compound, space group, case, theory, result
Rb2NaLiSe2, Ibam, -, r2SCAN+rVV10, electron effective mass me* along the b direction 0.27 m_0; conduction-band effective mass along a 0.28 m_0; electron m* (∥ c) 0.29 m_0
YTa2Fe9, R-3m, -, r²SCAN, mean net atomic charge of Y from Bader analysis 1.63 e; mean net atomic charge of Ta from Bader analysis 0.87 e; mean net atomic charge of Fe from Bader analysis -0.38 e
Sc2Rh5GeSi2, P4/mbm, -, r²SCAN, number of 3d electrons per scandium atom in filled states 1.7; mean energy of the filled scandium 3d states measured from the Fermi level -3.01 eV; number of 4d electrons per rhodium atom in filled states 8.4; mean energy of the filled rhodium 4d states measured from the Fermi level -3.37 eV; number of 4s electrons per germanium atom in filled states 1.4; mean energy of the filled germanium 4s states measured from the Fermi level -9.54 eV
YNbSi, I4/mmm, -, r²SCAN, bulk elastic modulus 106 GPa
Sc2CuGa9, P4/mmm, -, r²SCAN, DOS at EF 0.32 per eV per atom
La2Cu2Al, P4/mbm, -, r²SCAN, Cu NQCC (absolute value) 35.4 MHz; Cu NQR frequency ν_NQR (highest line) 17.8 MHz; EFG Vzz (Al) 1.25 ×10²¹ V/m²; Al quadrupolar asymmetry parameter ηQ 0.00; Al NQCC (absolute value) 4.44 MHz; Al NQR frequency ν_NQR (highest line) 1.33 MHz
V2Ni9Ga, P4/mmm, -, r²SCAN, small-sphere absorption in water over the 400–700 nm range 9.5 μm²/μm³; small-sphere absorption in water over the 700–1350 nm range 2.1 μm²/μm³
CoC8O4F4·4H2O, P-1, -, r2SCAN+U+rVV10, NN H–O separation 0.97 Å; NN C–O separation 1.25 Å; NN C–F separation 1.33 Å; shortest C–C bond length 1.38 Å; NN Co–O separation 2.07 Å
Mg30MnTiO32, P4/mmm, -, r2SCAN+U, formation energy per atom -2.98 eV per atom
La11Pt4In9, Cmmm, -, r²SCAN, "Drude plasma energy ħΩ_p 2.27 eV; r.m.s. Fermi speed 3.00 ×10⁵ m/s; electrical resistivity times electron MFP 32.9 ×10⁻¹⁶ Ω m²; ħω_p,min 1.40 eV; largest intraband plasma frequency 3.24 eV; ρλ along the most favorable axis 16.6 ×10⁻¹⁶ Ω m²"
Sc3PdPt2Ga3, P-62m, -, r²SCAN, DOS at EF 0.58 per eV per atom
HfNbSe4, C2/m, -, r2SCAN+rVV10, EFG Vzz (Hf) -11.5 ×10²¹ V/m²; Hf quadrupolar asymmetry parameter ηQ 0.33; Hf NQCC (absolute value) 940 MHz; Hf NQR frequency ν_NQR (highest line) 199 MHz; EFG Vzz (Nb) -5.80 ×10²¹ V/m²; Nb quadrupolar asymmetry parameter ηQ 0.36
CoIr6B3, P21/m, 193Ir Mössbauer effect, r²SCAN, mean isomer shift δ with respect to metallic iridium -0.08 mm/s
MnCr2Se2S2, F-43m, -, r2SCAN + spin-orbit coupling, Cr orbital moment for magnetization along the a axis -0.013 Bohr magnetons; Se orbital moment for magnetization along the a axis 0.004 Bohr magnetons
Rb2CuScBr6, Fm-3m, -, r2SCAN+rVV10, formation energy relative to the convex hull 36 meV atom⁻¹; cohesive energy per atom 3.54 eV per atom; D_calc 4.30 g/cm3
TlCuMnCl5, C2/c, -, r2SCAN+U+rVV10, absolute local spin moment on Cu including SOC 0.52 Bohr magnetons; absolute local spin moment on Mn including SOC 4.36 Bohr magnetons; net spin magnetic moment including spin–orbit interaction 4.00 μB per formula unit
Zn(HSO4)2 (zinc bisulfate), P21/c, -, r²SCAN, energy separation between the two highest valence bands 0.09 eV
CePa3Se8, R-3m, -, r2SCAN+rVV10, site-projected magnetic moment of Ce 0.97 Bohr magnetons
Rb2LaDyS4, P2/m, -, r2SCAN+rVV10, NN Dy–S separation 2.77 Å; NN La–S separation 2.88 Å; NN Rb–S separation 3.29 Å
YCuSnS3, P21/m, -, r²SCAN, cell volume per atom 22.1 Å³/atom
K2FeF5, C2/m, -, r2SCAN+U, mean net atomic charge of K from Bader analysis 0.90 e; mean net atomic charge of Fe from Bader analysis 2.12 e; mean net atomic charge of F from Bader analysis -0.78 e
FeIr2, Cm, -, r²SCAN, cell volume per atom 13.6 Å³/atom
C15H16N2O3S, P-1, -, r2SCAN+rVV10, cell volume per atom 9.4 Å³/atom
NaIBr, C2/m, -, r2SCAN+rVV10, formation energy per atom -1.13 eV per atom
KAlSe2, C2/c, -, r2SCAN+rVV10, energy separation between the two highest valence bands 0.25 eV
Ca8RhAg2, C2/m, -, r²SCAN, bare conduction-electron plasma energy Ep 3.20 eV; minimum unscreened ħω_p over polarizations 2.99 eV; lowest bulk plasmon energy 4.68 eV; optical transparency window width ΔE above the plasmon 0.00 eV; plasmonic quality factor −ε1/ε2 at 633 nm 1.2; solar absorptance of an opaque sample 32 %
LaMg3Ga2, C2/m, -, r²SCAN, bulk elastic modulus 54 GPa
CaScPuO6, P-31c, -, r2SCAN+U, magnetic moment 0.11 Bohr magnetons per atom
La2PdCu3Ge4, P-4m2, -, r²SCAN, avg. Im ε_inter for λ from 800 to 2500 nm 32
FrAuUTe3, Cmcm, -, r2SCAN+rVV10, avg. Bader vol. (Fr) 42.3 Å^3; avg. Bader vol. (Au) 26.3 Å^3; avg. Bader vol. (U) 22.3 Å^3; avg. Bader vol. (Te) 41.7 Å^3
B20 PtAl, -, -, r²SCAN, interband contribution to ε2 at 3 eV 15; interband contribution to ε2 at 5 eV 7.1
La2Au4Ge3Bi, P-4m2, -, r²SCAN, width of the energy range where the principal components of Re ε differ in sign 0.00 eV; avg. Im ε_inter for λ from 800 to 2500 nm 38